Simulation summary

* rock salt cadmium(II) oxide(001) surface, slab thickness = 14.1 Å: PBEsol mean distance to the nearest neighbour 2.349 Å, distance between the film's outermost nuclei 11.78 Å, shortest distance between two atoms 2.340 Å
* LaYO$_3$ (lanthanum yttrium oxide) (#156), (11-20)-oriented surface, slab thickness = 5.7 Å: PBEsol mean distance to the nearest neighbour 2.198 Å, distance between the film's outermost nuclei 4.399 Å, shortest distance between two atoms 2.062 Å